Calculated properties

| Formula | Symmetry | Method | Lowest ω_opt(Γ) (< 0 if imaginary) [cm^-1] |
|---|---|---|---|
| Sr2Ti2P2OF2 | I4/mmm | SevenNet-l3i5 (machine-learned potential) | -146.4 |